Computed values

Q: What does BLYP give for SnC (R3m)?
A: The density of states within about 0.4 eV of the Fermi energy is 0.074 states/eV per atom.

Task: estimate the PBE result for Hf₂ZrTi₂N₅ (C2/m).
Answer: density of states within about 0.4 eV of the Fermi energy 0.384 states/eV per atom

Q: What does PBE+D3(BJ) give for YTaSe₅S (Pm)?
A: The density of states within about 0.4 eV of the Fermi energy is 0.268 states/eV per atom and the mixing energy relative to YTaS₆ and YTaSe₆ in the Pm structure is 15.06 meV/atom.

Task: estimate the LDA result for a Pt atom occupying a Cu lattice site in theta-CuGa₂ (biaxial ε∥ = -0.75% on (001), 12.5% Pt).
Answer: density of states within about 0.4 eV of the Fermi energy 0.264 states/eV per atom

Task: estimate the PBEsol result for Y₂CO (R3̄m).
Answer: density of states within about 0.4 eV of the Fermi energy 0.149 states/eV per atom

Task: estimate the WC result for a (001)-oriented surface of β-tin Si (thickness t = 7.9 Å).
Answer: density of states within about 0.4 eV of the Fermi energy 0.411 states/eV per atom

Q: What does PBEsol give for a neutral missing O atom (site 2 of 2) in IrO₂ (Cmmm) (+1% biaxial strain in the (110) plane, 24-atom supercell)?
A: The density of states within about 0.4 eV of the Fermi energy is 0.487 states/eV per atom.

Q: What does PBE give for Ge substituting for Si (site 2 of 2) in Pd2Si (P31m) (1 in 9)?
A: The density of states within about 0.4 eV of the Fermi energy is 0.223 states/eV per atom.

Q: What does PBEsol give for a neutral Pt antisite on the Al site (10-fold site) in PtCuAl₄ (R3̄m) (simulation box of 24 atoms)?
A: The density of states within about 0.4 eV of the Fermi energy is 0.357 states/eV per atom.

Task: estimate the r2SCAN result for ZrB₁₂ (Fm3̄m).
Answer: density of states within about 0.4 eV of the Fermi energy 0.094 states/eV per atom

Q: What does TPSS give for YScB4 (Pmmm)?
A: The density of states within about 0.4 eV of the Fermi energy is 0.318 states/eV per atom.

Q: What does PBE+D3(BJ) give for a N atom occupying a S lattice site in TaSTe (P6̄m2) (25% N substitution)?
A: The density of states within about 0.4 eV of the Fermi energy is 0.684 states/eV per atom.

Task: estimate the PBEsol result for SrPb3 (Pm-3m) (remark: doubtful).
Answer: density of states within about 0.4 eV of the Fermi energy 0.503 states/eV per atom

Q: What does r2SCAN give for the neutral H interstitial in YTiGe (P4/nmm) (simulation box of 24 atoms)?
A: The density of states within about 0.4 eV of the Fermi energy is 0.854 states/eV per atom.

Task: estimate the SCAN result for a neutral missing Li atom in LiIn (Pm3̄m) (simulation box of 32 atoms).
Answer: density of states within about 0.4 eV of the Fermi energy 0.291 states/eV per atom

Task: estimate the PBE result for a Pb atom occupying a Si lattice site in LaCuSi (P6₃/mmc) (on 1 of 8 sublattice sites).
Answer: density of states within about 0.4 eV of the Fermi energy 0.593 states/eV per atom

Q: What does r2SCAN give for a freestanding sheet of Hf₃ZrSn₄Te₁₆?
A: The density of states within about 0.4 eV of the Fermi energy is 0.310 states/eV per atom.

Q: What does PBE give for AuInTe₂ (R3m)?
A: The density of states within about 0.4 eV of the Fermi energy is 0.209 states/eV per atom.

Q: What does MS2 give for Al4Sb3N (P-43m) (remark: doubtful)?
A: The density of states within about 0.4 eV of the Fermi energy is 0.270 states/eV per atom.

Q: What does PBE give for Hg substituting for Al in A15 Mo3Al (Pm-3n) (1 in 8)?
A: The density of states within about 0.4 eV of the Fermi energy is 0.446 states/eV per atom.

Task: estimate the r2SCAN result for MoPt2Si3 (Pmc21).
Answer: density of states within about 0.4 eV of the Fermi energy 0.203 states/eV per atom

Q: What does GFN1-xTB (tight binding) give for NbMo3S7Se (P3m1) (remark: doubtful: it relaxed to a cell whose proportions differ from the given one's by over 8%)?
A: The density of states within about 0.4 eV of the Fermi energy is 0.257 states/eV per atom.

Task: estimate the PBE result for a neutral Si vacancy (site 2 of 3) in TaSi3C4 (P3m1) (32-atom cell).
Answer: density of states within about 0.4 eV of the Fermi energy 0.284 states/eV per atom

Task: estimate the PBE+D3(BJ) result for a neutral missing S atom (site 3 of 8) in NbW₂MoS₈ (P3m1) (simulation box of 36 atoms) (remark: doubtful).
Answer: density of states within about 0.4 eV of the Fermi energy 0.210 states/eV per atom